Computed values

r2SCAN run on zinc-blende cadmium telluride, cadmium-site tantalum (Ta_Cd), net magnetization 0 μB (q = +3), 1 μB (q = +2) (remark: this method missed its lab check) finished: transition level above valence band (+3/+2) = 0.07 eV, transition level below conduction band (+3/+2) = 1.10 eV
r²SCAN+rVV10 run on Al adatom on Au(100) finished: distance to the nearest Au atom (at its lowest site) = 2.47 Å, height above the clean surface's outermost atom (at its lowest site) = 1.17 Å, Bader charge (at its lowest site) = 1.67 e, magnitude of its Hirshfeld spin moment (at its lowest site) = 0.00 μB
r²SCAN with semicore states run on amorphous oxide with a metal composition of In:Ga:Zn = 3:2:1, O atom (bonded to 3 In at 2.10 to 2.23 Å), melt-quench model no. 6, without defects (remark: such values missed their lab check; a learned potential made the glass) finished: quadrupole coupling C_Q of ¹⁷O = 5.62 MHz
HSE06 on r²SCAN geometries run on amorphous Ga2O3, Ga atom (bonded to 4 O; 2.66 Å from the defect) at an O vacancy holding one H (charge -1; as H on metal; the missing O was bonded to 3 Ga; nearest metals Ga at 2.0 Å, Ga at 2.0 Å, Ga at 2.6 Å, Ga at 2.7 Å and Ga at 3.0 Å) (remark: such values missed their lab check; a learned potential made the glass; metals trap two of the electrons) finished: quadrupole coupling C_Q of ⁷¹Ga = 9.5 MHz
RPBE//rev-vdW-DF2 run on SiH2CH3 adsorbed on Si-terminated IrSi(011) (axes b < a < c) precovered with 4.4 PF3 per nm², supercell area of 1.57 nm² (remark: the same calculation in rev-vdW-DF2 missed its lab check on clean surfaces) finished: formation energy (against CH4(g), SiH4(g) and H2(g)) = 0.89 eV, change in adsorption energy from the clean surface (positive if weaker) = 1.47 eV
r²SCAN molecular dynamics run on α-quartz SiO2(0001) bearing 9.7 nm⁻² geminal silanols, OH-to-Cl exchanged at 9.7 nm⁻², one impact of a neutral 25 eV Ar atom, incidence normal to the surface, impact site 0.1 Å from the uppermost Si atom, passing 1.31 Å from Cl sitting 1.5 Å above the top and 0.10 Å from Si sitting at the top, target at 0 K, depths relative to the host's topmost atom, positive down (remark: one trajectory, not a mean) finished: kinetic energy of the projectile (at 1.2 fs) = 25.00 eV, kinetic energy of the projectile (at 7.1 fs) = 24.89 eV, kinetic energy of the projectile (at 13 fs) = 24.04 eV, kinetic energy of the projectile (at 19 fs) = 20.26 eV, kinetic energy of the projectile (at 24.1 fs) = 14.94 eV, kinetic energy of the projectile (at 26.9 fs) = 12.78 eV
rev-vdW-DF2 run on cyclic CCHCH(O)CHCH adsorbed on the Pt(111) surface finished: shortest bond from adsorbate O to surface Pt = 2.02 Å, shortest bond from adsorbate C to surface Pt = 1.97 Å, O-C bond length within the adsorbate = 1.39 Å, longest C-C bond length within the adsorbate = 1.57 Å
HSE06-D3(BJ)//r²SCAN+rVV10 run on fluorinated alpha-Al2O3(0001), 10.2 F/nm², ligand transfer F* + HI → I* + HF, which hands I to a top Al atom (originally bonded to 2 O and 2 F), 1.37 nm² supercell (remark: not checked against measurements; the starting site has a lower form) finished: energy of the most strongly bound state found (relative to the separated reactants) = -0.66 eV, reaction energy (from the most strongly bound state found to the separated products) = 0.71 eV